First-principles data

At the PBE0 level, the titanium–silicon complex (Ti_Si–Si_N) in β-silicon nitride (remark: some electrons of Si_N–Ti_Si(-3) may be the host's own) shows a (3-/2-) CTL above the VBM of 5.91 eV.

At the DFT (r2SCAN) level, the phosphorus–oxygen complex (P_In–O_P) in zinc-blende indium phosphide shows a (+/3+) CTL above the VBM of -0.15 eV.

At the r2SCAN with HSE06 band edges level, magnesium in an interstitial position in zinc-blende gallium arsenide shows a (+/2+) CTL above the VBM of 1.33 eV, a (+/2+) CTL below the CBM of 0.02 eV and a (0/+) CTL below the CBM of 0.01 eV.

At the hybrid DFT (HSE06) level, a native tellurium interstitial in Zn4TeSe3 in #215 shows a (+/2+) CTL above the VBM of 0.40 eV, a (+/2+) CTL below the CBM of 1.73 eV, a (0/+) CTL above the VBM of 0.46 eV and a (0/+) CTL below the CBM of 1.66 eV.

At the r2SCAN with HSE06 band edges level, a nitrogen-on-oxygen substitution in lanthanum disilicate (La2Si2O7) in #12 (Wyck. 2c, x/a = 0, y/b = 0, z/c = 0.5) shows a (0/+) CTL above the VBM of 1.19 eV, a (0/+) CTL below the CBM of 5.03 eV, a (-/0) CTL above the VBM of 2.38 eV and a (-/0) CTL below the CBM of 3.84 eV.

According to r2SCAN+rVV10 with HSE06 band edges, Co on Cu's site in Cu2Al2Te3S in C2 (remark: further charges may be stable) has a (0/+) CTL above the VBM of 0.61 eV and a (0/+) CTL below the CBM of 1.45 eV.

According to r2SCAN with HSE06 band edges, a native cadmium interstitial in Cd2(SO4)(OH)2 in #15 (remark: further charges may be stable) has a (0/2+) CTL above the VBM of 3.50 eV and a (0/2+) CTL below the CBM of 1.07 eV.

According to PBE0, the nitrogen–magnesium complex (N_O–Mg_Al) in θ-alumina in #12 (remark: Mg_Al–N_O(+3) has rearranged away from the named sites; the host may rearrange around Mg_Al–N_O(+3)) has a (2+/3+) CTL above the VBM of 0.77 eV.